a-SiO2 (4.1 OH/nm²), trichloro(cyclopentadienyl)hafnium adsorbed, slab cell with a surface area of 1.45 nm²
functional: r2SCAN+rVV10
remark: one patch of a glass that a learned potential made; the slab has a lower form
μ_cell(after adsorption) − μ_cell(before adsorption), positive for the positive end outward: -0.07 e Å
ΔE_ZPE of adsorption: 0.06 eV
harmonic-limit adsorption entropy at 250 °C, 1 bar: -213 J/(mol K)